When the β-Si3N4(0001) surface terminated with 6.0 F and 6.0 NH per nm² (1.50 nm^2 surface supercell) is calculated with r2SCAN+rVV10 (remark: one edge is a state of the slab's back), the slab VBM vs. vacuum is -6.26 eV and the E_LUMO − E_vac of the slab is -1.60 eV.

When an inhibitor layer of benzoic acid (bound by PhCOOH + OH* → C7H5O2* + H2O) on a-Al2O3 (7.2 OH/nm²) (lateral cell area 1.11 nm², 0.9 molecules per square nanometre) is calculated with r2SCAN+rVV10 (remark: one patch of a glass that a learned potential made; the slab has a lower form), the HOMO level of the slab relative to vacuum is -6.02 eV and the E_CBM − E_vac of the slab is -1.95 eV.

When Si(100)-(2×1), with one H on each dimer atom (1.18 nm² cell) is calculated with r2SCAN+rVV10, the slab VBM vs. vacuum is -5.22 eV and the E_LUMO − E_vac of the slab is -3.77 eV.

When the etch step (*O)3SiH + HF(g) + HF(g) → (*O)2SiHF + *OH + HF(g) (HF breaking the Si-O back bond, with a second HF as the proton's relay) on α-cristobalite SiO2(101) with 4.9 Si-H per nm² (supercell cross-section 1.63 nm²) is calculated with r2SCAN+rVV10, the highest occupied energy level of the slab relative to vacuum after the reaction step and removal of any gaseous product is -7.96 eV, the E_LUMO of the reacted slab (E_vac = 0, any gas product removed) is -0.71 eV and the change in supercell dipole along the outward surface normal, from the pre-reaction surface to the post-reaction surface free of gaseous products is 0.03 e Å.

We ran HSE06//r2SCAN+rVV10 on initially bare monoclinic HfO2(-111), after adsorbing 5.3 HBr per nm² (1.31 nm² cell) (remark: a rebuilt layer, which a real surface needn't reach) and found that its slab VBM vs. vacuum is -7.70 eV and its E_LUMO − E_vac of the slab is -3.38 eV.

When the etch step (*Ge)2(*GeH)Si(OH) + HF(g) + HF(g) → (*Ge)2(*GeH)SiF + HF(g) + H2O(g) (HF replacing OH, with a second HF as the proton's relay) on Si0.5Ge0.5(100), with OH on each dimer's Si and H on its Ge, on alternate sides of the row (at the Si that starts bonded to O at 1.66, Ge at 2.39, Ge at 2.39 and Ge at 2.46 Å, whose 1.66 Å bond breaks, 1.22 nm² cell) is calculated with r2SCAN+rVV10 (remark: its k-points omit Γ, so the gap may be too wide; one random arrangement of the alloy), the slab HOMO energy vs. vacuum before the reaction step is -4.73 eV, the energy of the lowest unoccupied state of the initial slab, referenced to vacuum is -3.24 eV and the highest occupied energy level of the slab relative to vacuum after the reaction step and removal of any gaseous product is -4.94 eV.